Simulation summary

When Mg2Co3Cu3C2 (P-4m2, No. 115) (lattice parameters set to Mg2Co3Pt3C2 values) is calculated with LAK, the theoretical band gap is 0.00 eV.
When LaGa3B4O12 (R32, No. 155) (lattice parameters set to LaSc3B4O12 values) is calculated with PBE, the theoretical band gap is 3.10 eV.
When ordered Mg0.25Cd0.75S0.5Se0.5 (Cm, No. 8) is calculated with HSE06@PBE, the theoretical band gap is 1.90 eV.
We ran PBE on RuIrAg2Al5 (Pmm2, No. 25) and found that its theoretical band gap is 0.00 eV.
When an atomically thin sheet of TaWS4 is calculated with PW91, the theoretical band gap is 0.00 eV.
When ordered AlP0.5Sb0.5 (R3m, No. 160) (P = 4 GPa) is calculated with GW (G0W0 from PBEsol), the theoretical band gap is 0.91 eV.
When ordered W0.5Mo0.5Te2 (P-6m2, No. 187) (P = 2 GPa) is calculated with GW (G0W0 from PBE), the theoretical band gap is 0.87 eV.
We ran GW (G0W0 from PBE) on MoSeTe (P-6m2, No. 187) (-2% (0001) biaxial strain) (remark: doubtful) and found that its theoretical band gap is 0.91 eV.